amorphous In-Ga oxide (In:Ga = 2:1), In atom (bonded to 5 O; 2.87 Å from the defect) at interstitial H (charge -1; as H on metal; nearest metals Ga at 1.8 Å, In at 1.8 Å, In at 2.9 Å, Ga at 3.0 Å and Ga at 3.3 Å)
functional: HSE06 on r2SCAN geometries
remark: such values missed their lab check, which had only other elements; a learned potential made the glass; usually not the lowest form at this charge
¹¹⁵In nuclear quadrupole coupling constant (C_Q): 286 MHz

a-InGaZnO4 cooled at a rate of 270 × 10¹² K/s, In atom (bonded to 6 O at 2.11 to 2.27 Å), melt-quench model no. 1, without defects
functional: r²SCAN
remark: such values missed their lab check, which had only other elements; a learned potential made the glass
¹¹⁵In nuclear quadrupole coupling constant (C_Q): 270 MHz
asymmetry parameter of the nuclear quadrupole interaction: 0.40

amorphous phase of In-Ga-Zn-O with 4:1:1 cation stoichiometry, In atom (bonded to 5 O and 1 H; to 5 O without the defect; 2.11 Å from the defect) at an O vacancy holding two H (charge +2; as one H on metal and a hydroxyl; the missing O was bonded to 3 In and 1 Zn; nearest metals Zn at 1.9 Å, In at 2.1 Å, In at 2.2 Å, In at 2.4 Å and In at 3.6 Å)
functional: LAK on r2SCAN geometries
remark: such values missed their lab check, which had only other elements; a learned potential made the glass
¹¹⁵In nuclear quadrupole coupling constant (C_Q): 214 MHz

amorphous InZnO_x (In/Zn = 1/1), In atom (neighbours O at 2.00, 2.11, 2.20 and 2.23 Å; H at 1.84 Å; nearest metal Zn at 3.17 Å; 1.84 Å from the defect) at an O vacancy holding two H (charge +2; as one H on metal and a hydroxyl; the missing O was bonded to 4 In; nearest metals In at 1.9 Å, In at 2.2 Å, In at 2.3 Å, In at 2.3 Å and Zn at 3.5 Å)
functional: LAK on r2SCAN geometries
remark: such values missed their lab check, which had only other elements; a learned potential made the glass
¹¹⁵In nuclear quadrupole coupling constant (C_Q): -192 MHz
asymmetry parameter of the nuclear quadrupole interaction: 0.33

amorphous InZnO_x (In/Zn = 5/1), In atom (with a share of the trapped electrons; neighbours O at 2.05, 2.24, 2.27 and 2.31 Å; nearest metal In at 3.12 Å; 1.84 Å from the defect) at an O vacancy (charge 0; the missing O was bonded to 3 In and 1 Zn; nearest metals In at 1.8 Å, Zn at 2.4 Å, In at 2.6 Å, In at 2.7 Å and In at 3.0 Å)
functional: LAK on r2SCAN geometries
remark: such values missed their lab check, which had only other elements; a learned potential made the glass; it may ionize in a larger cell
¹¹⁵In nuclear quadrupole coupling constant (C_Q): -200 MHz
asymmetry parameter of the nuclear quadrupole interaction: 0.70

amorphous phase of In-Ga-Zn-O with 1:1:2 cation stoichiometry, In atom (bonded to 4 O; to 5 O without the defect; 2.32 Å from the defect) at an O vacancy (charge +2; the missing O was bonded to 1 In, 1 Ga and 2 Zn; nearest metals Zn at 1.7 Å, In at 2.3 Å, Ga at 2.5 Å, Zn at 3.1 Å and Zn at 3.3 Å)
functional: r²SCAN
remark: such values missed their lab check, which had only other elements; a learned potential made the glass; includes a lasting rearrangement of the glass
¹¹⁵In nuclear quadrupole coupling constant (C_Q): 260 MHz
asymmetry parameter of the nuclear quadrupole interaction: 0.73

amorphous phase of In-Ga-Zn-O with 3:1:2 cation stoichiometry, In atom (bonded to 6 O; 3.94 Å from the defect) at an O vacancy (charge +2; the missing O was bonded to 1 In and 2 Zn; nearest metals Zn at 2.2 Å, In at 2.6 Å, Zn at 2.9 Å, Zn at 3.2 Å and In at 3.2 Å)
functional: r²SCAN
remark: such values missed their lab check, which had only other elements; a learned potential made the glass
¹¹⁵In nuclear quadrupole coupling constant (C_Q): 115 MHz
asymmetry parameter of the nuclear quadrupole interaction: 0.39

amorphous In2O3 (a-In2O3), In atom (bonded to 5 O; to 6 O without the defect; 2.55 Å from the defect) at an O vacancy (charge +2; the missing O was bonded to 4 In; nearest metals In at 2.0 Å, In at 2.4 Å, In at 2.5 Å, In at 2.7 Å and In at 3.2 Å)
functional: r²SCAN
remark: such values missed their lab check, which had only other elements; a learned potential made the glass; includes a lasting rearrangement of the glass
¹¹⁵In nuclear quadrupole coupling constant (C_Q): 322 MHz
asymmetry parameter of the nuclear quadrupole interaction: 0.30

amorphous phase of In-Ga-Zn-O with 1:2:1 cation stoichiometry, In atom (bonded to 5 O; to 4 O without the defect; 3.95 Å from the defect) at an O vacancy (charge 0; the missing O was bonded to 2 Ga and 1 Zn; nearest metals Zn at 1.6 Å, Ga at 1.6 Å, Ga at 1.6 Å, Ga at 3.1 Å and Ga at 3.3 Å)
functional: r²SCAN
remark: such values missed their lab check, which had only other elements; a learned potential made the glass
¹¹⁵In nuclear quadrupole coupling constant (C_Q): -370 MHz
asymmetry parameter of the nuclear quadrupole interaction: 0.27

amorphous In-Ga-Zn oxide (In:Ga:Zn = 2:1:1), In atom (bonded to 4 O; to 5 O without the defect; 2.79 Å from the defect) at an O vacancy (charge +2; the missing O was bonded to 3 In and 1 Zn; nearest metals Zn at 2.1 Å, In at 2.2 Å, In at 2.8 Å, In at 2.9 Å and Ga at 3.1 Å)
functional: LAK on r2SCAN geometries
remark: such values missed their lab check, which had only other elements; a learned potential made the glass; includes a lasting rearrangement of the glass
¹¹⁵In nuclear quadrupole coupling constant (C_Q): 195 MHz

amorphous In-Ga-Zn oxide (In:Ga:Zn = 3:1:1), In atom (bonded to 5 O and 1 H; to 6 O without the defect; 1.84 Å from the defect) at an O vacancy holding one H (charge +1; as H on metal; the missing O was bonded to 2 In and 1 Zn; nearest metals In at 1.8 Å, Zn at 1.9 Å, In at 2.1 Å, In at 3.3 Å and Zn at 3.4 Å)
functional: r²SCAN
remark: such values missed their lab check, which had only other elements; a learned potential made the glass; includes a lasting rearrangement of the glass
¹¹⁵In nuclear quadrupole coupling constant (C_Q): 154 MHz
asymmetry parameter of the nuclear quadrupole interaction: 0.42

amorphous InGaO_x (In/Ga = 1/1), In atom (bonded to 6 O; 3.64 Å from the defect) at interstitial H (charge -1; as H on metal; nearest metals In at 1.9 Å, In at 2.3 Å, In at 2.7 Å, In at 3.2 Å and Ga at 3.4 Å)
functional: HSE06 on r2SCAN geometries
remark: such values missed their lab check, which had only other elements; a learned potential made the glass; usually not the lowest form at this charge
¹¹⁵In nuclear quadrupole coupling constant (C_Q): -375 MHz

amorphous In-Ga-Zn oxide (In:Ga:Zn = 5:1:6), In atom (bonded to 5 O; 3.11 Å from the defect) at interstitial H (charge -1; as a hydroxyl; nearest metals In at 2.6 Å, In at 2.7 Å, In at 2.7 Å, Zn at 2.8 Å and Ga at 2.9 Å)
functional: r²SCAN
remark: such values missed their lab check, which had only other elements; a learned potential made the glass; metals trap two of the electrons, and in HSE06 such forms are almost never as stable as charge +1; includes a lasting rearrangement of the glass
¹¹⁵In nuclear quadrupole coupling constant (C_Q): -119 MHz
asymmetry parameter of the nuclear quadrupole interaction: 0.47

amorphous phase of In-Ga-Zn-O with 10:1:1 cation stoichiometry, In atom (with a share of the trapped electrons; neighbours O at 2.14, 2.18, 2.39 and 2.49 Å; nearest metal In at 3.20 Å; 1.79 Å from the defect) at an O vacancy (charge 0; the missing O was bonded to 3 In; nearest metals In at 1.8 Å, In at 1.8 Å, In at 3.0 Å, In at 3.2 Å and In at 3.5 Å)
functional: LAK on r2SCAN geometries
remark: such values missed their lab check, which had only other elements; a learned potential made the glass; the sign means little, as η is near 1
¹¹⁵In nuclear quadrupole coupling constant (C_Q): -252 MHz
asymmetry parameter of the nuclear quadrupole interaction: 0.91

amorphous phase of In-Ga-Zn-O with 2:1:2 cation stoichiometry, In atom (neighbours O at 2.02, 2.10, 2.20, 2.37 and 2.42 Å; nearest metal Zn at 3.15 Å; 2.07 Å from the defect) at an O vacancy (charge +2; the missing O was bonded to 2 In and 1 Zn; nearest metals In at 2.1 Å, In at 2.4 Å, Zn at 2.7 Å, Ga at 3.1 Å and Zn at 3.4 Å)
functional: r²SCAN
remark: such values missed their lab check, which had only other elements; a learned potential made the glass
¹¹⁵In nuclear quadrupole coupling constant (C_Q): -321 MHz
asymmetry parameter of the nuclear quadrupole interaction: 0.64

amorphous InZnO_x (In/Zn = 1/3), In atom (bonded to 6 O; 2.72 Å from the defect) at interstitial H (charge -1; as a hydroxyl; nearest metals Zn at 2.3 Å, Zn at 2.5 Å, Zn at 2.6 Å, In at 2.7 Å and Zn at 3.0 Å)
functional: LAK on r2SCAN geometries
remark: such values missed their lab check, which had only other elements; a learned potential made the glass; it may ionize in a larger cell; metals trap two of the electrons, and in HSE06 such forms are almost never as stable as charge +1
¹¹⁵In nuclear quadrupole coupling constant (C_Q): 134 MHz